r²SCAN run on hexagonal elemental silicon (0001) (P6_3/mmc), hexagonal-diamond structure, 19.0 Å slab, cut between atomic planes 2.37 Å apart, reconstructed in a cell of 3.83 × 6.63 Å (remark: may depend on the slab's thickness; may be a surface state) finished: ionization potential (IP) of the highest occupied state = 4.95 eV